* Al₂V₃Mo₇O₁₈ in P1, #1: HSE06 formation energy -2.17 eV atom⁻¹
* Rb₄RaAs₂ in Pnma, #62: r²SCAN+rVV10 formation energy -0.58 eV atom⁻¹
* CaNpIr3In in P-3m1: r2SCAN formation energy -0.53 eV atom⁻¹
* NaFe2Pd3 in P6/mmm: r2SCAN formation energy 0.05 eV atom⁻¹
* Ca₂Ag₃Zn₁₄ in R3m, #160: r2SCAN formation energy -0.19 eV atom⁻¹
* CsYTa₂O₇ in P4/mmm, #123: r2SCAN formation energy -3.13 eV atom⁻¹
* NbCo₂Zn in Fm-3m, #225: r2SCAN formation energy -0.18 eV atom⁻¹
* Mo₂O₄F in C2/c, #15: r²SCAN+U formation energy -2.12 eV atom⁻¹
* Cs₂LiVCl₆ in P-3m1, #164: r²SCAN+U+rVV10 formation energy -2.02 eV atom⁻¹
* WPt₂ in Immm, #71: r2SCAN formation energy -0.35 eV atom⁻¹
* NiSbO₃F in Cc, #9: r²SCAN+U formation energy -1.73 eV atom⁻¹
* trirutile cobalt antimonate: r²SCAN+U+rVV10 formation energy -1.64 eV atom⁻¹
* FrMnF3 in R-3m: r²SCAN+U formation energy -2.96 eV atom⁻¹
* Ba₂CoRuO₆ in C2/m, #12: r²SCAN+U formation energy -2.13 eV atom⁻¹
* TaIr₃ in P6₃/mmc, #194: PBE formation energy -0.68 eV atom⁻¹
* 1T-niobium diselenide: vdW-DF-cx formation energy -0.85 eV atom⁻¹
* Ta8CoTe in Pmmn: r²SCAN+rVV10 formation energy 0.04 eV atom⁻¹
* LiSi₄C₂N₃ in Cmc2₁, #36: r2SCAN formation energy -0.81 eV atom⁻¹
* Na₃Fe₂N₄ in P-1, #2: r2SCAN formation energy -0.09 eV atom⁻¹
* La₃SbSe₃ in P4/nmm, #129: r²SCAN+rVV10 formation energy -2.06 eV atom⁻¹
* yttrium manganite in Cc, #9: r²SCAN+U+rVV10 formation energy -2.98 eV atom⁻¹
* lithium aluminum oxide in P6₃mc, #186: r2SCAN formation energy -2.96 eV atom⁻¹; vs experiment: LiAlO2 (γ, P41212): formation enthalpy -1188.7 kJ/mol, or -3.0799 eV/atom (298.15 K, solution calorimetry)
* LuAuSb in P63/mmc: r2SCAN formation energy -0.84 eV atom⁻¹
* Co₄F₁₅ in P1, #1: r²SCAN+U formation energy -1.71 eV atom⁻¹
* NaAuF4 in I4/mcm: r²SCAN+rVV10 formation energy -1.93 eV atom⁻¹
* PaHfSe₄ in P2/m, #10: r2SCAN formation energy -1.54 eV atom⁻¹
* As₄S₇ in Cm, #8: r²SCAN+D4 formation energy 0.03 eV atom⁻¹
* Li2CoFe3O8 in P-1: r²SCAN+U formation energy -1.59 eV atom⁻¹
* Lu₃BO₆ in Cmc2₁, #36: PBE0 formation energy -3.38 eV atom⁻¹
* TaIr in Pmma, #51: PBE formation energy -0.56 eV atom⁻¹
* Lu2Ge2O7 in C2/m: PBE formation energy -2.55 eV atom⁻¹
* Ni₂SiP₃ in Pm, #6: LDA formation energy -0.47 eV atom⁻¹